{"formula": "orthorhombic C3 Mo1 Ta2", "sg": "Immm", "xc": "r²SCAN", "energy of formation [eV/atom]": -0.4}